Relaxed structures from a DFT study of Al on Ga's site next to a vacancy of O in Ga2O3 (C2/m)

They can include metastable forms and reference structures, such as a clean host or a free molecule. Learned potentials proposed many of the starting structures, and made any amorphous part.

A periodic cell (AlGa67O101), relaxed in HSE06:
169
Lattice="-3.3507 -4.5598 -11.2842 -1.3888 -12.1593 5.641 -10.8679 6.0797 -5.6454" pbc="T T T"
Ga -13.523 1.524 -15.272
O -13.054 -4.564 -13.493
O -13.067 -1.519 -13.491
O -13.071 1.52 -13.499
Ga -10.164 -2.987 -12.945
Ga -10.16 0.113 -12.945
O -9.194 -4.529 -12.657
O -9.193 -1.449 -12.662
Ga -13.406 -6.082 -12.335
Ga -13.379 -3.046 -12.329
Ga -13.381 0.007 -12.331
O -11.519 -6.079 -11.657
O -5.397 -4.56 -11.649
O -11.502 -3.032 -11.644
O -11.502 0.019 -11.65
O -13.588 -7.599 -10.937
O -7.443 -6.085 -10.909
O -13.56 -4.563 -10.926
O -7.442 -3.031 -10.925
O -13.551 -1.521 -10.92
Ga -11.663 1.528 -10.256
Ga -11.684 -10.614 -10.224
Ga -11.706 -7.599 -10.244
Ga -5.553 -6.08 -10.243
Ga -11.674 -4.583 -10.219
Ga -5.563 -3.04 -10.238
Ga -11.667 -1.53 -10.232
O -9.788 -7.603 -9.918
O -3.642 -6.078 -9.915
O -9.754 -4.581 -9.902
O -9.755 -1.531 -9.912
O -9.745 1.522 -9.917
Ga -8.785 -9.102 -9.609
Ga -8.785 -6.105 -9.608
Ga -8.778 -3.056 -9.623
Ga -8.779 -0.007 -9.619
O -12.011 -12.134 -9.079
O -12.021 -9.107 -9.086
O -5.883 -7.601 -9.076
O -12.02 -6.092 -9.082
O -5.909 -4.567 -9.074
O -12.002 -3.061 -9.076
O -5.903 -1.517 -9.083
O -11.995 -0.006 -9.084
O -12.012 3.034 -9.078
O -8.342 -12.11 -7.848
O -8.399 -9.003 -7.807
O -8.401 -6.199 -7.806
O -8.342 -3.09 -7.842
O -8.333 -0.024 -7.843
Ga -5.436 -10.641 -7.304
Ga -11.507 -8.852 -7.295
Ga -5.363 -7.603 -7.322
Ga -11.507 -6.345 -7.293
Ga -5.434 -4.562 -7.301
Ga -11.552 -3.149 -7.299
Ga -5.436 -1.522 -7.306
Ga -11.552 -0.048 -7.305
Ga -11.559 3.016 -7.306
O -4.455 -12.162 -7.017
O -10.594 -10.495 -7.017
O -4.424 -9.136 -7.013
O -4.427 -6.07 -7.01
O -10.596 -4.702 -7.013
O -4.452 -3.043 -7.013
O -10.584 -1.588 -7.014
O -10.576 1.49 -7.011
O -10.575 4.546 -7.025
Ga -8.674 -13.648 -6.699
Ga -8.697 -10.59 -6.694
Ga -8.698 -4.61 -6.692
Ga -2.524 -3.042 -6.692
Ga -8.674 -1.551 -6.691
Ga -8.665 1.51 -6.696
Al -8.44 -7.6 -6.617
O -6.788 -13.663 -6.015
O -6.794 -10.602 -6.015
O -12.915 -9.116 -6.001
O -6.717 -7.601 -6.024
O -12.919 -6.085 -6
O -6.794 -4.598 -6.013
O -6.787 -1.54 -6.011
O -6.784 1.518 -6.011
O -8.834 -12.125 -5.285
O -8.818 -9.014 -5.316
O -8.819 -6.186 -5.316
O -2.696 -4.564 -5.276
O -8.836 -3.074 -5.281
O -2.724 -1.523 -5.278
O -8.83 -0.01 -5.279
O -8.827 3.043 -5.284
Ga -6.95 -12.156 -4.604
Ga -6.907 -9.127 -4.58
Ga -13.091 -7.606 -4.614
Ga -6.906 -6.068 -4.579
Ga -6.949 -3.04 -4.601
Ga -6.95 0.008 -4.594
Ga -6.941 3.058 -4.591
O -11.15 -7.604 -4.357
O -5.043 -15.199 -4.276
O -5.04 -12.152 -4.28
O -5.009 -9.119 -4.273
O -5.009 -6.077 -4.265
O -11.144 -4.571 -4.278
O -5.039 -3.047 -4.269
O -11.158 -1.519 -4.27
O -5.04 0.006 -4.271
O -11.156 1.522 -4.269
Ga -4.054 -13.677 -3.987
Ga -4.028 -10.645 -3.982
Ga -10.161 -9.11 -3.999
Ga -4.02 -7.599 -3.976
Ga -10.166 -6.095 -4.004
Ga -4.025 -4.552 -3.976
Ga -10.177 -3.043 -3.981
Ga -4.059 -1.518 -3.981
Ga -10.169 0.001 -3.98
Ga -10.166 3.043 -3.984
O -7.294 -10.631 -3.442
O -7.251 -7.597 -3.445
O -7.29 -4.564 -3.441
O -7.281 -1.518 -3.441
O -7.277 1.538 -3.437
O -3.604 -13.679 -2.212
O -3.598 -10.638 -2.207
O -9.717 -9.122 -2.22
O -3.582 -7.599 -2.199
O -9.719 -6.092 -2.227
O -3.586 -4.554 -2.196
O -9.719 -3.043 -2.21
O -3.603 -1.51 -2.202
O -3.601 1.543 -2.207
Ga -6.826 -10.639 -1.662
Ga -6.821 -7.594 -1.657
Ga -6.826 -4.549 -1.661
Ga -6.825 -1.498 -1.663
O -5.843 -12.159 -1.378
O -5.839 -9.118 -1.378
O -5.836 -6.071 -1.374
O -11.973 -4.568 -1.378
O -5.841 -3.027 -1.376
Ga -10.052 -7.602 -1.05
Ga -10.06 -4.567 -1.06
Ga -3.934 0.015 -1.05
Ga -3.918 -12.16 -1.05
Ga -3.922 -9.125 -1.046
Ga -3.923 -6.078 -1.043
Ga -3.93 -3.033 -1.042
O -2.032 -9.139 -0.363
O -8.166 -7.595 -0.367
O -2.032 -6.087 -0.362
O -8.177 -4.561 -0.379
O -2.037 -3.042 -0.363
O -10.224 -6.079 0.35
O -4.099 -10.636 0.36
O -4.086 -7.6 0.361
O -4.089 -4.555 0.377
Ga -2.196 -10.66 1.027
Ga -2.199 -7.607 1.044
Ga -2.197 -4.562 1.04
O -6.418 -9.107 1.367
O -6.408 -6.063 1.376
Ga -5.436 -10.633 1.655
Ga -5.43 -7.588 1.655
O -2.541 -12.169 2.206
O -2.536 -9.129 2.197
O -2.551 -6.077 2.207
Ga -2.088 -12.173 3.978
Ga -2.088 -9.126 3.973

A periodic cell (AlGa67O101, charge +1, net moment 1 μB), relaxed in HSE06:
169
Lattice="-3.3507 -4.5598 -11.2842 -1.3888 -12.1593 5.641 -10.8679 6.0797 -5.6454" pbc="T T T"
Ga -13.525 -1.516 -15.264
Ga -13.521 1.518 -15.273
O -13.076 -4.555 -13.483
O -13.067 -1.519 -13.49
O -13.07 1.516 -13.496
Ga -10.176 -3.034 -12.939
Ga -10.176 0.006 -12.947
O -9.189 -4.554 -12.652
O -9.187 -1.514 -12.655
Ga -13.414 -6.071 -12.316
Ga -13.41 -3.034 -12.329
Ga -13.408 -0.002 -12.336
O -5.386 -4.56 -11.657
O -11.52 -6.075 -11.634
O -11.517 -3.04 -11.641
O -11.516 0.001 -11.649
O -7.439 -6.081 -10.959
O -13.569 -7.598 -10.917
O -13.573 -4.559 -10.917
O -7.441 -3.042 -10.921
O -13.567 -1.521 -10.925
Ga -5.552 -6.083 -10.266
Ga -11.661 -10.628 -10.243
Ga -11.676 -7.591 -10.24
Ga -11.682 -4.563 -10.232
Ga -5.559 -3.049 -10.244
Ga -11.675 -1.523 -10.24
Ga -11.681 1.513 -10.243
O -9.755 -7.579 -9.904
O -3.647 -6.078 -9.914
O -9.762 -4.568 -9.897
O -9.762 -1.529 -9.9
O -9.772 1.509 -9.912
Ga -8.766 -9.095 -9.586
Ga -8.738 -6.072 -9.607
Ga -8.772 -3.049 -9.611
Ga -8.779 -0.007 -9.623
O -12.008 -12.144 -9.084
O -11.996 -9.107 -9.077
O -5.931 -7.588 -9.091
O -12.014 -6.085 -9.066
O -5.926 -4.577 -9.089
O -12.018 -3.044 -9.079
O -5.906 -1.535 -9.072
O -12.02 -0.005 -9.081
O -12.005 3.038 -9.089
O -8.311 -12.173 -7.858
O -8.37 -9.069 -7.781
O -8.336 -3.034 -7.821
O -8.316 0.019 -7.848
Ga -5.441 -13.678 -7.304
Ga -5.442 -10.635 -7.303
Ga -11.533 -9.11 -7.308
Ga -5.458 -7.602 -7.322
Ga -11.538 -6.097 -7.302
Ga -5.432 -4.566 -7.327
Ga -11.561 -3.038 -7.311
Ga -5.442 -1.529 -7.298
Ga -11.567 0.001 -7.305
Ga -11.563 3.041 -7.309
O -4.458 -12.155 -7.011
O -10.564 -10.639 -7.005
O -4.466 -9.109 -7.008
O -10.478 -7.592 -7.026
O -4.461 -6.089 -7.014
O -10.538 -4.569 -7.05
O -4.456 -3.051 -7.011
O -10.573 -1.519 -7.006
O -10.575 1.521 -7.015
O -10.57 4.562 -7.026
Ga -8.667 -13.694 -6.693
Ga -8.658 -10.683 -6.703
Ga -2.53 -3.043 -6.697
Ga -8.663 -1.472 -6.691
Ga -8.668 1.533 -6.672
Al -8.724 -7.781 -6.488
Ga -8.716 -4.424 -6.548
O -6.88 -7.559 -6.098
O -6.83 -4.613 -6.07
O -6.781 -13.681 -6.005
O -6.793 -10.621 -6
O -12.885 -9.109 -6.023
O -12.886 -6.087 -6.021
O -6.787 -1.531 -5.994
O -6.78 1.52 -5.993
O -8.866 -6.136 -5.417
O -8.826 -12.159 -5.283
O -2.696 -4.556 -5.283
O -2.696 -1.524 -5.287
O -8.832 0.007 -5.273
O -8.828 3.048 -5.273
O -8.846 -9.109 -5.23
O -8.837 -3.02 -5.228
Ga -6.947 -12.18 -4.586
Ga -6.937 -9.159 -4.559
Ga -13.071 -7.602 -4.607
Ga -6.923 -6.089 -4.649
Ga -6.936 -3.006 -4.556
Ga -6.941 0.017 -4.58
Ga -6.939 3.049 -4.59
O -5.039 -15.205 -4.272
O -5.04 -12.162 -4.273
O -5.037 -9.116 -4.286
O -11.149 -7.602 -4.294
O -5.029 -6.084 -4.3
O -11.136 -4.559 -4.309
O -5.035 -3.047 -4.286
O -11.169 -1.505 -4.267
O -5.03 0 -4.273
O -11.17 1.528 -4.266
Ga -4.051 -13.683 -3.984
Ga -4.051 -10.643 -3.982
Ga -4.038 -7.601 -3.983
Ga -10.168 -6.084 -4.002
Ga -4.039 -4.564 -3.987
Ga -4.042 -1.522 -3.994
Ga -10.178 0.012 -3.973
Ga -10.206 -9.132 -3.938
Ga -10.206 -3.022 -3.942
O -7.28 -7.594 -3.477
O -7.292 -4.577 -3.479
O -7.289 -10.659 -3.424
O -7.285 -1.503 -3.42
O -7.283 1.532 -3.429
O -3.593 -13.683 -2.21
O -3.595 -10.641 -2.21
O -9.704 -9.112 -2.189
O -3.591 -7.601 -2.21
O -9.701 -6.074 -2.231
O -3.595 -4.566 -2.211
O -9.712 -3.031 -2.19
O -3.585 -1.528 -2.222
O -3.582 1.516 -2.211
Ga -6.834 -7.601 -1.684
Ga -6.837 -4.568 -1.686
Ga -6.827 -10.649 -1.646
Ga -6.825 -1.514 -1.643
O -5.841 -12.17 -1.369
O -5.845 -9.12 -1.393
O -5.846 -6.083 -1.393
O -11.961 -4.556 -1.387
O -5.85 -3.048 -1.395
Ga -3.923 -12.164 -1.056
Ga -3.929 -9.122 -1.054
Ga -3.935 -3.044 -1.058
Ga -3.925 -0.007 -1.063
Ga -10.051 -7.586 -1.042
Ga -3.935 -6.082 -1.047
Ga -10.053 -4.558 -1.044
O -2.03 -9.13 -0.371
O -8.161 -7.589 -0.371
O -2.044 -6.08 -0.363
O -8.163 -4.557 -0.37
O -2.039 -3.044 -0.371
O -4.085 -10.645 0.354
O -4.089 -7.606 0.353
O -10.213 -6.072 0.354
O -4.098 -4.559 0.368
Ga -2.199 -10.639 1.036
Ga -2.211 -7.592 1.046
Ga -2.212 -4.558 1.038
O -6.414 -9.118 1.363
O -6.398 -6.06 1.389
Ga -5.428 -10.64 1.654
Ga -5.43 -7.597 1.651
O -2.526 -12.158 2.192
O -2.526 -9.122 2.198
O -2.564 -6.072 2.209
Ga -2.081 -12.157 3.971

A periodic cell (AlGa67O101, charge +2), relaxed in HSE06:
169
Lattice="-3.3507 -4.5598 -11.2842 -1.3888 -12.1593 5.641 -10.8679 6.0797 -5.6454" pbc="T T T"
Ga -13.446 1.491 -15.254
O -13.094 -4.559 -13.483
O -13.093 -1.511 -13.491
O -13.024 1.513 -13.484
Ga -10.137 -3.032 -12.914
Ga -10.169 0.005 -12.944
O -9.141 -4.564 -12.64
O -9.136 -1.506 -12.646
Ga -13.416 -6.089 -12.35
Ga -13.41 -3.028 -12.337
Ga -13.411 0.008 -12.341
O -11.515 -6.067 -11.68
O -11.515 -0.05 -11.654
O -5.456 -4.464 -11.649
O -11.507 -2.988 -11.64
O -7.421 -6.033 -10.96
O -13.537 -7.577 -10.938
O -13.566 -4.531 -10.899
O -13.513 -1.549 -10.878
Ga -11.702 -4.609 -10.315
Al -11.689 -1.448 -10.337
Ga -11.669 -10.632 -10.246
Ga -11.651 -7.6 -10.247
Ga -5.56 -6.077 -10.232
Ga -5.332 -3.037 -10.189
Ga -11.665 1.513 -10.236
O -9.776 -4.557 -10.009
O -9.826 -1.469 -10.022
O -9.742 -7.551 -9.932
O -3.647 -6.054 -9.916
O -9.752 1.5 -9.925
Ga -8.773 -9.079 -9.636
Ga -8.747 -6.024 -9.636
Ga -8.764 -0.027 -9.633
O -12.011 -12.153 -9.076
O -12.014 -9.107 -9.089
O -5.905 -7.583 -9.083
O -12.027 -6.071 -9.096
O -5.894 -4.509 -9.114
O -11.702 -2.983 -9.077
Ga -9.658 -3.006 -9.093
O -5.899 -1.566 -9.113
O -12.003 -0.052 -9.128
O -12.008 3.027 -9.086
O -8.275 -12.06 -7.918
O -8.32 -9.077 -7.86
O -8.33 -6.033 -7.854
O -8.413 -3.022 -7.803
O -8.335 -0.02 -7.848
Ga -5.44 -13.69 -7.288
Ga -5.442 -10.629 -7.298
Ga -11.558 -9.11 -7.312
Ga -5.446 -7.591 -7.304
Ga -11.581 -6.071 -7.315
Ga -5.444 -4.549 -7.313
Ga -5.444 -1.527 -7.315
Ga -11.581 -0.004 -7.343
Ga -11.559 3.037 -7.311
Ga -11.656 -3.024 -7.188
O -10.595 -4.527 -7.057
O -4.432 -3.038 -7.054
O -4.474 -12.164 -6.991
O -10.567 -10.634 -7.026
O -4.458 -9.108 -7
O -10.58 -7.58 -7.023
O -4.454 -6.068 -7.028
O -10.585 -1.533 -7.034
O -10.586 1.507 -7.027
O -10.591 4.567 -6.995
Ga -8.631 -13.521 -6.848
Ga -8.664 -10.571 -6.698
Ga -8.669 -7.565 -6.705
Ga -2.516 -3.042 -6.697
Ga -8.675 1.516 -6.695
Ga -8.666 -4.558 -6.632
Ga -8.66 -1.497 -6.619
O -6.851 -13.768 -6.002
O -6.788 -10.649 -6.001
O -12.892 -9.131 -6.007
O -6.79 -7.586 -6.009
O -12.906 -6.067 -5.995
O -6.778 -4.546 -6.013
O -6.77 -1.525 -6.002
O -6.787 1.508 -5.988
O -8.819 -12.197 -5.312
O -8.834 -9.115 -5.286
O -8.838 -6.063 -5.283
O -2.686 -4.575 -5.291
O -2.688 -1.531 -5.303
O -8.835 -0.004 -5.262
O -8.835 3.037 -5.273
O -8.832 -3.037 -5.243
Ga -6.958 -12.156 -4.586
Ga -6.956 -9.117 -4.593
Ga -13.063 -7.61 -4.599
Ga -6.933 -6.088 -4.594
Ga -6.936 -3.048 -4.582
Ga -6.938 0.008 -4.576
Ga -6.952 3.041 -4.586
O -4.902 -15.193 -4.261
O -5.037 -12.181 -4.271
O -5.046 -9.125 -4.268
O -11.161 -7.602 -4.266
O -5.019 -6.103 -4.285
O -11.179 -4.562 -4.277
O -5.024 -3.071 -4.301
O -11.18 -1.528 -4.275
O -11.169 1.525 -4.276
O -5.017 -0.011 -4.241
Ga -3.958 -13.644 -3.965
Ga -4.071 -10.645 -3.974
Ga -10.177 -9.128 -3.983
Ga -4.035 -7.618 -3.983
Ga -10.18 -6.081 -3.981
Ga -4.031 -4.586 -3.999
Ga -10.19 -3.045 -3.97
Ga -4.044 -1.554 -4.048
Ga -10.197 -0.001 -3.979
Ga -10.189 3.046 -3.987
O -7.302 -10.652 -3.435
O -7.298 -7.603 -3.442
O -7.267 -4.572 -3.439
O -7.258 -1.518 -3.433
O -7.252 1.523 -3.407
O -3.533 -1.61 -2.279
O -3.544 -13.666 -2.195
O -3.57 -10.633 -2.204
O -9.724 -9.124 -2.204
O -3.549 -7.644 -2.214
O -9.72 -6.081 -2.208
O -3.561 -4.599 -2.226
O -9.727 -3.043 -2.207
O -3.657 1.523 -2.125
Ga -6.846 -10.652 -1.656
Ga -6.837 -7.604 -1.671
Ga -6.804 -4.572 -1.666
Ga -6.8 -1.526 -1.664
O -5.842 -12.169 -1.387
O -5.859 -9.131 -1.369
O -5.82 -6.099 -1.387
O -5.811 -3.047 -1.387
O -11.968 -4.56 -1.349
Ga -3.889 -0.15 -1.205
Ga -10.05 -7.604 -1.05
Ga -3.908 -6.11 -1.068
Ga -10.036 -4.563 -1.052
Ga -3.908 -3.103 -1.065
Ga -3.923 -12.16 -1.042
Ga -3.97 -9.131 -1.036
O -8.16 -7.608 -0.359
O -2.036 -6.091 -0.373
O -8.15 -4.549 -0.374
O -2.038 -3.023 -0.367
O -2.098 -9.128 -0.306
O -4.095 -7.595 0.345
O -4.113 -10.65 0.382
O -10.188 -6.085 0.35
O -4.079 -4.555 0.35
Ga -2.203 -4.556 1.041
Ga -2.228 -10.656 1.078
Ga -2.229 -7.591 1.08
O -6.414 -9.106 1.404
O -6.419 -6.035 1.35
Ga -5.452 -7.558 1.602
Ga -5.448 -10.636 1.68
O -2.576 -12.17 2.226
O -2.585 -9.126 2.235
O -2.542 -6.066 2.209
Ga -2.081 -12.153 3.989

A periodic cell (AlGa67O101, charge +1, net moment 1 μB), relaxed in HSE06:
169
Lattice="-3.3507 -4.5598 -11.2842 -1.3888 -12.1593 5.641 -10.8679 6.0797 -5.6454" pbc="T T T"
Ga -13.502 1.518 -15.267
O -13.074 -4.555 -13.48
O -13.083 -1.51 -13.486
O -13.049 1.525 -13.495
Ga -10.149 -3.032 -12.925
Ga -10.17 0 -12.947
O -9.161 -4.561 -12.66
O -9.152 -1.511 -12.669
Ga -13.409 -6.09 -12.348
Ga -13.402 -3.027 -12.332
Ga -13.407 0.016 -12.346
O -11.522 -6.077 -11.673
O -5.407 -4.535 -11.652
O -11.521 -0.041 -11.653
O -11.506 -2.984 -11.637
O -13.557 -7.589 -10.929
O -7.422 -6.074 -10.944
O -13.559 -4.527 -10.898
O -13.51 -1.547 -10.871
Ga -11.701 -4.607 -10.303
Al -11.689 -1.45 -10.33
Ga -11.68 -10.637 -10.24
Ga -11.666 -7.605 -10.24
Ga -5.551 -6.081 -10.238
Ga -5.493 -3.037 -10.221
Ga -11.67 1.515 -10.235
O -9.78 -4.593 -10.01
O -9.828 -1.442 -10.028
O -9.754 -7.57 -9.92
O -3.642 -6.069 -9.912
O -9.759 1.51 -9.918
Ga -8.78 -9.099 -9.633
Ga -8.74 -6.054 -9.629
Ga -8.754 -0.009 -9.632
Ga -9.556 -3.009 -9.193
O -12.021 -12.156 -9.079
O -12.017 -9.113 -9.084
O -5.897 -7.593 -9.08
O -12.032 -6.075 -9.091
O -5.906 -4.547 -9.092
O -11.674 -2.983 -9.09
O -5.909 -1.527 -9.094
O -12.007 -0.05 -9.123
O -12.017 3.03 -9.084
O -8.3 -12.112 -7.885
O -8.325 -9.099 -7.857
O -8.335 -6.051 -7.845
O -8.42 -3.027 -7.806
O -8.338 -0.016 -7.847
Ga -5.427 -13.68 -7.3
Ga -5.434 -10.628 -7.3
Ga -11.562 -9.116 -7.308
Ga -5.439 -7.593 -7.304
Ga -11.576 -6.078 -7.315
Ga -5.44 -4.554 -7.309
Ga -5.44 -1.519 -7.312
Ga -11.579 -0.002 -7.339
Ga -11.56 3.037 -7.309
Ga -11.618 -3.027 -7.212
O -4.451 -12.153 -7.005
O -10.575 -10.638 -7.02
O -4.447 -9.108 -7
O -10.581 -7.59 -7.02
O -4.448 -6.072 -7.012
O -10.59 -4.544 -7.043
O -4.443 -3.036 -7.031
O -10.581 -1.52 -7.018
O -10.583 1.509 -7.028
O -10.576 4.558 -7.011
Ga -8.635 -13.604 -6.774
Ga -8.664 -10.606 -6.696
Ga -8.668 -7.585 -6.699
Ga -2.529 -3.035 -6.695
Ga -8.672 1.519 -6.697
Ga -8.668 -4.566 -6.634
Ga -8.663 -1.498 -6.626
O -6.799 -13.697 -6.01
O -6.778 -10.632 -6.006
O -12.9 -9.128 -6.008
O -6.784 -7.587 -6.009
O -12.907 -6.073 -6.006
O -6.779 -4.548 -6.008
O -6.775 -1.526 -6.004
O -6.785 1.511 -6
O -8.817 -12.159 -5.301
O -8.832 -9.111 -5.287
O -8.835 -6.069 -5.278
O -2.689 -4.571 -5.287
O -2.693 -1.525 -5.293
O -8.831 -0.002 -5.265
O -8.832 3.036 -5.278
O -8.831 -3.04 -5.248
Ga -6.947 -12.152 -4.595
Ga -6.948 -9.114 -4.598
Ga -13.067 -7.608 -4.602
Ga -6.933 -6.085 -4.593
Ga -6.934 -3.044 -4.584
Ga -6.938 0.007 -4.581
Ga -6.949 3.039 -4.59
O -5.002 -15.193 -4.269
O -5.032 -12.163 -4.273
O -5.037 -9.115 -4.269
O -11.16 -7.601 -4.271
O -5.019 -6.092 -4.278
O -11.168 -4.561 -4.283
O -5.022 -3.055 -4.283
O -11.167 -1.522 -4.271
O -5.024 -0.006 -4.267
O -11.16 1.523 -4.272
Ga -4.017 -13.668 -3.98
Ga -4.063 -10.638 -3.976
Ga -10.172 -9.123 -3.985
Ga -4.033 -7.605 -3.979
Ga -10.178 -6.081 -3.979
Ga -4.032 -4.572 -3.989
Ga -10.183 -3.044 -3.969
Ga -4.04 -1.534 -4.013
Ga -10.183 0.001 -3.974
Ga -10.176 3.045 -3.983
O -7.292 -10.639 -3.44
O -7.29 -7.599 -3.441
O -7.269 -4.568 -3.437
O -7.269 -1.52 -3.436
O -7.269 1.522 -3.42
O -3.569 -13.672 -2.207
O -3.559 -10.625 -2.21
O -9.715 -9.123 -2.208
O -3.553 -7.626 -2.208
O -9.714 -6.08 -2.208
O -3.569 -4.581 -2.216
O -9.717 -3.046 -2.205
O -3.562 -1.561 -2.241
O -3.597 1.521 -2.187
Ga -6.84 -10.645 -1.663
Ga -6.835 -7.601 -1.668
Ga -6.813 -4.568 -1.662
Ga -6.807 -1.523 -1.666
O -5.835 -12.158 -1.386
O -5.85 -9.124 -1.377
O -5.826 -6.093 -1.382
O -11.961 -4.559 -1.37
O -5.824 -3.046 -1.379
Ga -3.921 -12.156 -1.052
Ga -10.05 -7.603 -1.051
Ga -3.915 -6.095 -1.055
Ga -3.915 -3.071 -1.055
Ga -3.897 -0.069 -1.128
Ga -3.956 -9.123 -1.038
Ga -10.044 -4.564 -1.046
O -8.167 -7.602 -0.363
O -2.035 -6.088 -0.371
O -8.157 -4.555 -0.367
O -2.033 -3.04 -0.365
O -2.075 -9.121 -0.329
O -4.1 -10.643 0.361
O -4.094 -7.597 0.355
O -10.209 -6.077 0.357
O -4.084 -4.561 0.355
Ga -2.199 -4.556 1.041
Ga -2.218 -10.651 1.067
Ga -2.216 -7.589 1.068
O -6.42 -9.112 1.374
O -6.422 -6.058 1.359
Ga -5.445 -7.579 1.632
Ga -5.441 -10.637 1.657
O -2.553 -12.169 2.21
O -2.554 -9.12 2.216
O -2.538 -6.068 2.208
Ga -2.074 -12.159 3.98

A periodic cell (AlGa67O101, charge +2), relaxed in HSE06:
169
Lattice="-3.3507 -4.5598 -11.2842 -1.3888 -12.1593 5.641 -10.8679 6.0797 -5.6454" pbc="T T T"
Ga -13.518 -1.518 -15.259
Ga -13.509 1.515 -15.27
O -13.048 -4.569 -13.467
O -13.056 -1.521 -13.486
O -13.063 1.51 -13.493
Ga -10.165 -3.067 -12.902
Ga -10.17 -0.008 -12.933
O -9.189 -1.538 -12.637
O -9.212 -4.647 -12.543
Ga -13.444 -6.067 -12.292
Ga -13.407 -3.028 -12.331
Ga -13.403 -0.004 -12.332
O -5.365 -4.568 -11.665
O -11.439 -6.073 -11.591
O -11.52 -3.054 -11.619
O -11.509 -0.007 -11.637
O -7.415 -6.085 -11.047
O -13.575 -7.583 -10.911
O -13.583 -4.575 -10.911
O -7.446 -3.076 -10.927
O -13.564 -1.526 -10.922
Ga -9.142 -6.057 -10.551
Ga -11.645 -10.634 -10.231
Ga -11.73 -7.621 -10.196
Ga -5.541 -6.089 -10.243
Ga -11.742 -4.531 -10.183
Ga -5.561 -3.062 -10.248
Ga -11.669 -1.516 -10.229
Ga -11.676 1.515 -10.236
O -3.639 -6.08 -9.91
O -9.753 -1.553 -9.88
O -9.769 1.503 -9.902
O -9.792 -7.571 -9.847
O -9.805 -4.567 -9.817
Ga -8.738 -9.065 -9.571
Ga -8.747 -3.072 -9.59
Ga -8.782 -0.018 -9.62
O -11.994 -12.148 -9.071
O -12.01 -9.125 -9.053
O -5.937 -7.585 -9.089
O -12.044 -6.085 -9.055
O -5.938 -4.589 -9.089
O -12.046 -3.023 -9.053
O -5.912 -1.549 -9.08
O -12.017 -0.002 -9.072
O -11.994 3.043 -9.083
O -8.313 -12.181 -7.854
O -8.367 -9.059 -7.765
O -8.34 -3.056 -7.799
O -8.31 0.022 -7.848
Ga -5.449 -13.68 -7.303
Ga -5.453 -10.63 -7.302
Ga -11.52 -9.118 -7.289
Ga -5.456 -7.603 -7.318
Ga -11.53 -6.103 -7.301
Ga -5.429 -4.565 -7.329
Ga -11.561 -3.033 -7.292
Ga -5.432 -1.531 -7.313
Ga -11.565 0.006 -7.296
Ga -11.536 3.049 -7.307
O -4.47 -12.152 -7.011
O -10.556 -10.65 -6.993
O -4.463 -9.112 -7.009
O -10.464 -7.592 -7.023
O -4.461 -6.089 -7.014
O -10.536 -4.571 -7.049
O -4.452 -3.054 -7.008
O -10.571 -1.516 -6.994
O -10.568 1.523 -7.006
O -10.543 4.566 -7.019
Ga -8.673 -13.699 -6.685
Ga -8.655 -10.693 -6.703
Ga -2.517 -3.046 -6.705
Ga -8.663 -1.462 -6.698
Ga -8.666 1.536 -6.667
Ga -8.752 -4.389 -6.482
Al -8.731 -7.808 -6.445
O -6.892 -7.536 -6.109
O -6.839 -4.601 -6.066
O -6.789 -13.698 -6.008
O -6.799 -10.621 -5.995
O -12.877 -9.109 -6.015
O -12.876 -6.085 -6.018
O -6.783 -1.533 -6.017
O -6.77 1.521 -5.986
O -8.869 -6.123 -5.424
O -8.829 -12.172 -5.28
O -2.688 -4.556 -5.285
O -2.681 -1.524 -5.304
O -8.832 0.019 -5.277
O -8.811 3.043 -5.254
O -8.843 -9.121 -5.203
O -8.846 -2.999 -5.205
Ga -6.959 -12.188 -4.585
Ga -13.061 -7.6 -4.605
Ga -6.916 -6.089 -4.639
Ga -6.919 -3.026 -4.611
Ga -6.933 0.034 -4.626
Ga -6.934 3.044 -4.564
Ga -6.939 -9.169 -4.538
O -5.041 -15.216 -4.273
O -5.053 -12.169 -4.277
O -5.041 -9.116 -4.29
O -11.138 -7.603 -4.291
O -5.026 -6.089 -4.306
O -11.125 -4.547 -4.297
O -5.035 -3.046 -4.277
O -5.035 -0.003 -4.26
O -11.167 1.526 -4.251
O -11.173 -1.495 -4.248
Ga -4.069 -13.688 -3.981
Ga -4.073 -10.649 -3.976
Ga -4.033 -7.605 -3.981
Ga -10.17 -6.08 -3.993
Ga -4.038 -4.571 -4.007
Ga -4.032 -1.521 -4.037
Ga -10.167 0.015 -3.964
Ga -10.209 -9.139 -3.916
Ga -10.209 -3.007 -3.911
O -7.277 -7.591 -3.474
O -7.264 -4.558 -3.464
O -7.324 -1.504 -3.509
O -7.287 -10.669 -3.416
O -7.247 1.503 -3.4
O -3.554 -1.532 -2.275
O -3.589 -13.686 -2.217
O -3.596 -10.64 -2.212
O -9.691 -9.111 -2.175
O -3.597 -7.597 -2.205
O -9.684 -6.067 -2.228
O -3.608 -4.571 -2.225
O -9.677 -3.007 -2.166
O -3.606 1.513 -2.225
Ga -6.935 -1.522 -1.78
Ga -6.829 -7.591 -1.678
Ga -6.825 -4.545 -1.663
Ga -6.817 -10.649 -1.642
O -5.836 -12.173 -1.364
O -5.843 -9.114 -1.395
O -5.846 -6.066 -1.384
O -11.942 -4.543 -1.387
O -5.868 -2.977 -1.317
Ga -3.911 -12.164 -1.062
Ga -3.927 -9.12 -1.053
Ga -3.867 -3.048 -1.118
Ga -3.853 -0.013 -1.126
Ga -10.027 -7.582 -1.03
Ga -3.937 -6.083 -1.039
Ga -10.038 -4.559 -1.041
O -2.031 -9.126 -0.36
O -8.149 -7.581 -0.359
O -2.047 -6.07 -0.358
O -8.16 -4.546 -0.353
O -2.021 -3.036 -0.374
O -4.082 -10.647 0.351
O -4.09 -7.599 0.356
O -10.201 -6.067 0.36
O -4.098 -4.53 0.359
Ga -2.195 -10.636 1.038
Ga -2.208 -4.556 1.041
Ga -2.215 -7.588 1.055
O -6.411 -9.107 1.361
O -6.383 -6.032 1.404
Ga -5.433 -10.632 1.633
Ga -5.43 -7.582 1.654
O -2.511 -12.155 2.197
O -2.53 -9.122 2.201
O -2.581 -6.064 2.212
Ga -2.045 -12.154 3.972
